The reaction O-H* + HfCp2Me2 → O-Hf(C5H5)2Me* + CH4 (first ligand exchange) on silanol-terminated SiO₂(101) in the α-cristobalite structure, αOH = 4.9 OH/nm² (single silanols only) (1.63 nm² cell) was studied in r2SCAN+rVV10, where its TS distance between the H and C atoms that become bonded equals 1.58 Å, its TS distance between the Hf and O atoms that become bonded equals 2.45 Å, its R(O-H) in the transition-state geometry, bond broken equals 1.05 Å, its R(Hf-C) in the transition-state geometry, bond broken equals 2.45 Å and its lower bound on the imaginary mode frequency at the first-order saddle point equals 116 cm-1.